DFT results

crystal	case	method	remark	result
aqueous-phase Si–N bond breaking by HF in silicon nitride modeled by the SiF₃-N(SiH₃)₂ cluster	associative attack at 1 molar etchant, with 6 more water molecules included explicitly	ωB97M-V/C-PCM//B3LYP-D4	this method missed its lab check	Gibbs energy of the first intermediate relative to the separated reactants (adduct, 25 °C) -0.3 kJ/mol; Gibbs energy of the second transition state relative to the separated reactants (Si-O forms, 25 °C) 35.4 kJ/mol; Gibbs energy of the second intermediate relative to the separated reactants (adduct, 25 °C) 30.9 kJ/mol; Gibbs energy of the third transition state relative to the separated reactants (2 H transfers, 25 °C) 32.0 kJ/mol; Gibbs energy of the third intermediate relative to the separated reactants (adduct, 25 °C) -23.4 kJ/mol; Gibbs energy of the fourth transition state relative to the separated reactants (H transfer, 25 °C) -14.1 kJ/mol
the aqueous cleavage of the Ta-O bond of TaO(OH)2-OTaO(OH)2 (a cluster model of Ta2O5) by H2O2 (keeping its O-O bond)	3 further explicit waters, etchant at 1 mol/L, a path on which the metal first binds the new group	ωB97M-V/SMD//B3LYP-D4	this method missed its lab check; includes the metal's uptake of water; the metal may hold too few waters; forms with a further bridge, which can be much lower, were left out	Gibbs energy of the first intermediate relative to the separated reactants (with the bond whole and a new group other than water on the metal, 25 °C) -88.6 kJ/mol; Gibbs energy of the second intermediate relative to the separated reactants (with the bond whole and a new group other than water on the metal, 25 °C) -90.4 kJ/mol; Gibbs energy of the third transition state relative to the separated reactants (2 H transfers, 25 °C) -50.5 kJ/mol
aqueous-phase Ge–O bond breaking by the HF₂⁻ anion in germanium silicate modeled by the GeF₃-OSi(OH)₃ cluster	associative attack at 1 molar etchant, with 3 more water molecules included explicitly	PBE0-D3(BJ)/SMD//B3LYP-D4	this method missed its lab check	Gibbs energy of the first intermediate relative to the separated reactants (adduct, 25 °C) -60.7 kJ/mol; Gibbs energy of the second transition state relative to the separated reactants (Ge-O forms, 25 °C) -43.1 kJ/mol; Gibbs energy of the second intermediate relative to the separated reactants (adduct, 25 °C) -72.0 kJ/mol; Gibbs energy of the third transition state relative to the separated reactants (3 H transfers, 25 °C) -59.5 kJ/mol; Gibbs energy of the third intermediate relative to the separated reactants (adduct, 25 °C) -61.4 kJ/mol; Gibbs energy of the fourth transition state relative to the separated reactants (Ge-O breaks, 25 °C) -38.6 kJ/mol